First-principles data

InGaZnO4 in a low-density amorphous state at 5.53 g/cm³, Zn atom (bonded to 4 O; 3.34 Å from the defect) at an O vacancy holding one H (charge -1; as H on metal; the missing O was bonded to 1 In, 1 Ga and 1 Zn; nearest metals Zn at 1.8 Å, In at 2.4 Å, Ga at 2.8 Å, In at 2.9 Å and Zn at 3.0 Å) / LAK on r2SCAN geometries (remark: such values missed their lab check; a learned potential made the glass; metals trap two of the electrons, and in HSE06 such forms are almost never as stable as charge +1; includes a lasting rearrangement of the glass) / C_Q(⁶⁷Zn) 27.9 MHz
amorphous In-Ga-Zn oxide (In:Ga:Zn = 4:2:3), Zn atom (bonded to 5 O; to 4 O without the defect; 3.67 Å from the defect) at interstitial H (charge +1; as a hydroxyl; nearest metals Zn at 2.5 Å, Zn at 2.7 Å, Zn at 2.8 Å, In at 2.9 Å and Ga at 3.6 Å) / r2SCAN meta-GGA (remark: such values missed their lab check; a learned potential made the glass) / C_Q(⁶⁷Zn) -25.1 MHz / EFG tensor asymmetry 0.82
amorphous In-Ga-Zn oxide (In:Ga:Zn = 1:1:2), Zn atom (bonded to 4 O; 2.48 Å from the defect) at interstitial H (charge -1; as a hydroxyl; nearest metals Zn at 2.5 Å, Zn at 2.6 Å, Ga at 2.9 Å, In at 3.4 Å and Ga at 3.5 Å) / LAK on r2SCAN geometries (remark: such values missed their lab check; a learned potential made the glass; metals trap two of the electrons, and in HSE06 such forms are almost never as stable as charge +1) / C_Q(⁶⁷Zn) 23.7 MHz
amorphous Ga-Zn-O with Ga:Zn = 1:2, Zn atom (bonded to 4 O; 3.92 Å from the defect) at an O vacancy holding two H (charge 0; as two H on metals; the missing O was bonded to 2 Ga and 1 Zn; nearest metals Ga at 1.8 Å, Zn at 2.0 Å, Zn at 2.5 Å, Zn at 2.6 Å and Zn at 3.5 Å) / LAK on r2SCAN geometries (remark: such values missed their lab check; a learned potential made the glass; includes a lasting rearrangement of the glass; the sign means little, as η is near 1) / C_Q(⁶⁷Zn) -22.4 MHz
amorphous In-Ga-Zn oxide (In:Ga:Zn = 3:1:2), Zn atom (bonded to 4 O at 1.94 to 2.12 Å), defect-free, quenched sample 4 / r2SCAN with semicore states (remark: such values missed their lab check; a learned potential made the glass) / C_Q(⁶⁷Zn) 19.1 MHz
a-InGaZnO (In:Ga:Zn = 1:2:1), Zn atom (bonded to 4 O; to 5 O without the defect; 2.53 Å from the defect) at an O vacancy holding one H (charge -1; as H on metal; the missing O was bonded to 1 In, 1 Ga and 1 Zn; nearest metals Ga at 1.7 Å, In at 2.1 Å, Zn at 2.5 Å, Ga at 2.9 Å and Ga at 3.1 Å) / LAK on r2SCAN geometries (remark: such values missed their lab check; a learned potential made the glass; it may ionize in a larger cell; metals trap two of the electrons, and in HSE06 such forms are almost never as stable as charge +1) / C_Q(⁶⁷Zn) -32.0 MHz
amorphous In-Ga-Zn oxide (In:Ga:Zn = 4:1:1), Zn atom (bonded to 4 O; to 5 O without the defect; 2.59 Å from the defect) at an O vacancy (charge +2; the missing O was bonded to 3 In and 1 Zn; nearest metals In at 2.4 Å, In at 2.6 Å, Zn at 2.6 Å, In at 2.7 Å and In at 3.3 Å) / r2SCAN meta-GGA (remark: such values missed their lab check; a learned potential made the glass) / C_Q(⁶⁷Zn) 38.3 MHz / EFG tensor asymmetry 0.52
a-InGaZnO (In:Ga:Zn = 10:1:1), Zn atom (bonded to 5 O at 2.00 to 2.34 Å), quenched, defect-free, sample ID 3 / r2SCAN with semicore states (remark: such values missed their lab check; a learned potential made the glass) / C_Q(⁶⁷Zn) -8.3 MHz
amorphous In-Ga-Zn oxide (In:Ga:Zn = 1:3:2), Zn atom (bonded to 2 O and 1 H; to 3 O without the defect; 1.51 Å from the defect) at an O vacancy holding one H (charge -1; as H on metal; the missing O was bonded to 1 In, 1 Ga and 1 Zn; nearest metals Zn at 1.5 Å, Ga at 1.6 Å, In at 2.4 Å, Ga at 3.1 Å and Zn at 3.3 Å) / HSE06 on r2SCAN geometries (remark: such values missed their lab check; a learned potential made the glass; the structure isn't a minimum in HSE06; metals trap two of the electrons, and in HSE06 such forms are almost never as stable as charge +1; the sign means little, as η is near 1) / C_Q(⁶⁷Zn) -17.4 MHz
amorphous In-Ga-Zn oxide (In:Ga:Zn = 5:1:6), Zn atom (bonded to 5 O at 2.02 to 2.22 Å), defect-free, quenched sample 2 / r2SCAN meta-GGA (remark: such values missed their lab check; a learned potential made the glass) / C_Q(⁶⁷Zn) 24.6 MHz / EFG tensor asymmetry 0.55
a-InGaZnO (In:Ga:Zn = 1:4:1), Zn atom (bonded to 4 O; 3.84 Å from the defect) at an O vacancy holding one H (charge -1; as H on metal; the missing O was bonded to 1 In and 2 Ga; nearest metals Ga at 1.5 Å, In at 1.6 Å, Ga at 2.3 Å, Ga at 3.3 Å and Zn at 3.6 Å) / r2SCAN meta-GGA (remark: such values missed their lab check; a learned potential made the glass; metals trap two of the electrons, and in HSE06 such forms are almost never as stable as charge +1) / C_Q(⁶⁷Zn) 29.3 MHz / EFG tensor asymmetry 0.73
amorphous In-Zn-O with In:Zn = 1:1, Zn atom (bonded to 4 O at 1.91 to 2.07 Å) (the higher in coupling of 2 such), quenched, defect-free, sample ID 4 / r2SCAN meta-GGA (remark: such values missed their lab check; a learned potential made the glass) / C_Q(⁶⁷Zn) 20.6 MHz / EFG tensor asymmetry 0.74
amorphous In-Zn-O with In:Zn = 1:3, Zn atom (bonded to 4 O; 3.98 Å from the defect) at an O vacancy holding one H (charge -1; as H on metal; the missing O was bonded to 1 In and 3 Zn; nearest metals Zn at 2.0 Å, Zn at 2.1 Å, Zn at 2.4 Å, In at 2.5 Å and Zn at 3.1 Å) / HSE06 on r2SCAN geometries (remark: such values missed their lab check; a learned potential made the glass; it may ionize in a larger cell; metals trap two of the electrons, and in HSE06 such forms are almost never as stable as charge +1; includes a lasting rearrangement of the glass) / C_Q(⁶⁷Zn) 24.8 MHz
a-InGaZnO (In:Ga:Zn = 2:1:1), Zn atom (bonded to 4 O; 3.84 Å from the defect) at an O vacancy (charge +2; the missing O was bonded to 1 In, 1 Ga and 2 Zn; nearest metals Zn at 1.9 Å, Ga at 2.0 Å, In at 2.0 Å, Zn at 2.7 Å and Zn at 3.7 Å) / r2SCAN meta-GGA (remark: such values missed their lab check; a learned potential made the glass; includes a lasting rearrangement of the glass) / C_Q(⁶⁷Zn) -12.2 MHz / EFG tensor asymmetry 0.62
a-InGaZnO (In:Ga:Zn = 5:1:3), Zn atom (bonded to 3 O; to 4 O without the defect; 1.81 Å from the defect) at an O vacancy (charge 0; the missing O was bonded to 1 Ga and 2 Zn; nearest metals Ga at 1.6 Å, Zn at 1.7 Å, Zn at 1.8 Å, In at 3.0 Å and Ga at 3.4 Å) / LAK on r2SCAN geometries (remark: such values missed their lab check; a learned potential made the glass) / C_Q(⁶⁷Zn) -24.5 MHz
amorphous In-Zn-O with In:Zn = 1:5, Zn atom (neighbours O at 1.90, 1.90 and 1.92 Å; nearest metal Zn at 2.91 Å; 2.17 Å from the defect) at an O vacancy (charge +2; the missing O was bonded to 2 In and 2 Zn; nearest metals In at 1.8 Å, Zn at 2.2 Å, Zn at 2.5 Å, In at 2.9 Å and Zn at 3.2 Å) / r2SCAN meta-GGA (remark: such values missed their lab check; a learned potential made the glass) / C_Q(⁶⁷Zn) 53.1 MHz / EFG tensor asymmetry 0.26
amorphous Ga-Zn oxide (Ga:Zn = 1:5), Zn atom (bonded to 4 O; 3.52 Å from the defect) at an O vacancy holding one H (charge -1; as H on metal; the missing O was bonded to 4 Zn; nearest metals Zn at 1.7 Å, Zn at 2.1 Å, Zn at 2.2 Å, Zn at 2.7 Å and Ga at 3.1 Å) / HSE06 on r2SCAN geometries (remark: such values missed their lab check; a learned potential made the glass; it may ionize in a larger cell; metals trap two of the electrons, and in HSE06 such forms are almost never as stable as charge +1) / C_Q(⁶⁷Zn) 18.2 MHz
a-InGaZnO (In:Ga:Zn = 1:3:6), Zn atom (with a share of the trapped electrons; neighbours O at 1.99, 2.00 and 2.00 Å; nearest metal In at 2.59 Å; 4.65 Å from the defect) at interstitial H (charge -1; as a hydroxyl; nearest metals Zn at 2.4 Å, Zn at 2.7 Å, In at 2.7 Å, In at 2.7 Å and In at 2.8 Å) / LAK on r2SCAN geometries (remark: such values missed their lab check; a learned potential made the glass; metals trap two of the electrons, and in HSE06 such forms are almost never as stable as charge +1; includes a lasting rearrangement of the glass) / C_Q(⁶⁷Zn) 20.0 MHz / EFG tensor asymmetry 0.51
a-InGaZnO (In:Ga:Zn = 2:1:2), Zn atom (bonded to 4 O at 1.93 to 2.06 Å), quenched, defect-free, sample ID 4 / r2SCAN with semicore states (remark: such values missed their lab check; a learned potential made the glass) / C_Q(⁶⁷Zn) 23.6 MHz
a-InGaZnO (In:Ga:Zn = 1:1:4), Zn atom (bonded to 4 O; 3.98 Å from the defect) at an O vacancy holding one H (charge -1; as H on metal; the missing O was bonded to 1 In and 2 Zn; nearest metals Zn at 1.9 Å, Zn at 1.9 Å, In at 2.5 Å, Zn at 3.0 Å and Ga at 3.1 Å) / r2SCAN meta-GGA (remark: such values missed their lab check; a learned potential made the glass; metals trap two of the electrons, and in HSE06 such forms are almost never as stable as charge +1; includes a lasting rearrangement of the glass) / C_Q(⁶⁷Zn) -34.3 MHz / EFG tensor asymmetry 0.85
amorphous Ga-Zn-O with Ga:Zn = 2:1, Zn atom (bonded to 4 O; 3.80 Å from the defect) at an O vacancy (charge 0; the missing O was bonded to 3 Ga; nearest metals Ga at 1.4 Å, Ga at 1.6 Å, Ga at 2.3 Å, Zn at 3.2 Å and Ga at 3.3 Å) / HSE06 on r2SCAN geometries (remark: such values missed their lab check; a learned potential made the glass) / C_Q(⁶⁷Zn) 31.7 MHz